Computed values

Formula, Space group, Case, Theory, Remark, ⁶⁹Ga isotropic hyperfine coupling [MHz], "b(⁶⁹Ga) (axial hf term, A∥ = a + 2b) [MHz]"
wurtzite GaN, P63mc, "F on N's site next to Mn on Ga's site, charge +2, spin 2, about Cs symmetry, nucleus: Ga with 4 N at 1.93 to 1.97 Å, 3.02 Å from the atom with the most spin, mean of 2 alike", r2SCAN on HSE06 geometries, the isotropic part lacks core polarization; in a test radical the isotropic part was over 25% off the all-electron value, 14.8, 1.22